With DFT-PBEsol, we obtain for SrSnSe2 (space group R-3m) an elastic constant C$_{13}$ of 39.48 GPa, an elastic constant C$_{33}$ of 77.19 GPa, an elastic constant C$_{44}$ of 42.07 GPa, an isotropic Poisson ratio (VRH) of 0.268, a longitudinal wave velocity of the polycrystalline aggregate of 4.038 km s⁻¹ and a polycrystalline transverse sound velocity of 2.274 km s⁻¹.